PBEsol run on ThPt2 (Fd-3m, no. 227), La substituting for Th (LaTh), 1 of 8 replaced finished: substitution energy = -0.1 eV
PBE run on LuIn2GaO6 (R3, no. 146), N substituting for O (NO) (site 1 of 2), 1 of 24 replaced finished: substitution energy = 4.8 eV
PBEsol run on TaRuSb (F-43m, no. 216), Mn substituting for Ru (MnRu), 1 of 8 replaced (remark: doubtful: it includes the strain energy of another functional's geometry) finished: substitution energy = 0.9 eV
WC run on TiO2 (Pnma, no. 62), Br substituting for O (BrO) (2-fold site), 1 of 16 replaced (remark: doubtful: it includes the strain energy of another functional's geometry) finished: substitution energy = 2.9 eV
PBE run on Pb2SSe (Pmmn, no. 59), As substituting for Se (AsSe), 1 of 8 replaced (remark: doubtful) finished: substitution energy = 1.5 eV
PBE run on Hf4CN3 (Pm-3m), S substituting for N, 1 in 12 finished: substitution energy = 2.6 eV
LDA run on CdZnSeTe (R3m), Sb substituting for Zn, 1 in 7 (remark: doubtful: it includes the strain energy of another functional's geometry) finished: substitution energy = 2.7 eV
r2SCAN run on Li3Ag (P63/mmc), Cu substituting for Li, 1 in 18 (remark: doubtful: it includes the strain energy of another functional's geometry) finished: substitution energy = 0.2 eV